Compound & Space group & System & Method & Remark & Result \\
\hline
ZrAg4 & - & slab cut parallel to the (110) plane, roughly 14 Å in thickness, a {210} face of the cubic parent, outermost silver substituted with gold & MVS & - & calculated band gap 0.00 eV \\
InGa2AlO6 & C2/c & (110) surface, 13.0 Å film & vdW-DF2 & - & VBM depth below vacuum 7.11 eV \\
BaLa2Se3 & P-3m1 & (10-10) face, 7.5 Å thick layer & DFT-HSE06 & - & calculated band gap 0.00 eV \\
TaPt12In3 & P4/mmm & - & DFT-r2SCAN & - & electronic DOS in a window of about ±0.4 eV centered on the Fermi energy 0.486 states/eV per atom \\
PbB4O7 & Pmn21 & substitutional Ga on the Pb site, 1 out of 4 & DFT (LDA) & - & total spin moment per cell 1 μB; largest atomic spin magnetic moment 0.777 μB \\
HfTa5C6 & P4/mmm & - & SOGGA & - & electronic DOS in a window of about ±0.4 eV centered on the Fermi energy 0.291 states/eV per atom \\
Au3AgIn5 & I-4m2 & (100) face, 9.2 Å thick layer & DFT-HSE06 & doubtful: it includes the strain energy of another functional's geometry & E_surf 0.65 J/m² \\
Ti3RhPt2 & P4/mmm & (101) face, 10.9 Å thick layer & DFT-HSE06 & - & electronic DOS in a window of about ±0.2 eV centered on the Fermi energy 0.529 states/eV per atom \\
MnCuZn2 & Pmmm & - & DFT-PBEsol & - & crystal density 8.274 g/cm³; ⟨dNN⟩ 2.574 Å; average nearest-neighbor distance around Cu (CN = 12) 2.600 Å \\
HfWSi & Pnma & - & optB88-vdW & - & electronic DOS in a window of about ±0.4 eV centered on the Fermi energy 0.404 states/eV per atom \\
LiTaCoGa & F-43m & - & HISS & - & calculated smallest direct gap 2.218 eV \\
CsVN2 & Fd-3m & substitutional Zr on the vanadium site, 1 out of 8 & DFT-r2SCAN & - & lattice parameter a 8.441 Å; doped-site bond distance d_avg, averaged over the 4 nearest neighbours 2.022 Å; atomic volume change ΔΩ/Ω0 4.545 % \\
Li4Tl2Al2Se5S3 & P1 & - & B1WC & doubtful: it includes the strain energy of another functional's geometry & energy relative to the composition-weighted average of Li2TlAlSe4 and Li2TlAlS4 in their I-4 forms 3.054 meV per atom \\
SnGeSe2 & - & substitutional As on the Se site (next to 2 Ge and 1 Sn) in a sheet, 1 out of 16 & SG4 & - & work function φ 4.32 eV \\
ZrPtSi & P63mc & - & DFT-r2SCAN & - & electronic DOS in a window of about ±0.4 eV centered on the Fermi energy 0.241 states/eV per atom \\
CsO3Br & R3m & (11-20) face, 16.1 Å thick layer & r2SCAN+D4 & - & electron affinity (EA) 2.23 eV \\
TaCrGaC & P-3m1 & Ge substituting for C (next to 6 Cr), 1 in 8 & DFT-HSE06 & - & spin polarization near EF 21.04 %; total spin moment per cell 24.35 μB; largest atomic spin magnetic moment 3.028 μB \\
AgCu2Al & Pmmn & - & DFT-PBEsol & - & electronic DOS in a window of about ±0.2 eV centered on the Fermi energy 0.325 states/eV per atom \\
TiVMo2N4 & P-6m2 & (11-20) surface, 7.0 Å film & PET-OMat-S (machine-learned potential) & - & E_surf 2.32 J/m² \\
MoW5Ir4Ni2 & Cm & - & DFT-r2SCAN & - & calculated band gap 0.00 eV \\
Hf4S4SeTe3 & P3m1 & substitutional Nb on the Hf site (next to 3 S and 3 Se), 1 out of 12 & rVV10 & - & electronic DOS in a window of about ±0.4 eV centered on the Fermi energy 0.370 states/eV per atom \\
Ti2MoSb & P4/mmm & - & HISS & - & electronic DOS in a window of about ±0.2 eV centered on the Fermi energy 0.451 states/eV per atom; average vF 5.221 10⁵ m/s \\
InSn3 & I4/mmm & (100) face, 9.3 Å thick layer & DFT-r2SCAN & - & E_surf 0.32 J/m² \\
Sn3Si4 & C2/m & - & DFT-PBEsol & - & electronic DOS in a window of about ±0.4 eV centered on the Fermi energy 0.062 states/eV per atom \\